We ran DFT (r2SCAN) on MoPd2 in Immm and found that its bulk modulus is 241 GPa.
We ran r2SCAN+rVV10 on hexagonal scandium copper germanide ScCuGe in P-62m, no. 189 and found that its bulk modulus is 117 GPa.
We ran DFT (r2SCAN) on orthorhombic manganese boride Mn2B3 in Cmcm, no. 63 and found that its bulk modulus is 171 GPa.
We ran DFT (r2SCAN) on hexagonal strontium beryllium oxide SrBe3O4 in P-62c, no. 190 and found that its bulk modulus is 148 GPa.
We ran r2SCAN+U on triclinic lithium tungsten oxide Li7W5O16 in P1, no. 1 and found that its bulk modulus is 83 GPa.
We ran DFT-PBEsol on orthorhombic tantalum gallium carbide Ta4GaC2 in Cmcm, no. 63 and found that its bulk modulus is 252 GPa.
We ran DFT (r2SCAN) on Y2Te4O11 in C2/c and found that its bulk modulus is 62 GPa.
When orthorhombic lanthanum hafnium fluoride LaHf2F11 in Ibam, no. 72 is calculated with DFT (r2SCAN), the bulk modulus is 87 GPa.